[GGA-PBEsol] GaAlN₂ [Pmm2]: computed smallest direct gap = 2.524 eV
[r²SCAN] Sr₂HgO₃ [I4/mmm]: energy of formation = -2.13 eV per atom
[HSE06] ScZnNiIn [F-43m]: computed band gap = 0.00 eV
[PBEsol+DMFT] Ti₆NiAs₂ [P-62m]: largest lasting moment of a d shell in the paramagnet = 0.177 μB, largest instantaneous moment of a d shell = 1.655 μB, mass enhancement of the quasiparticles = 1.238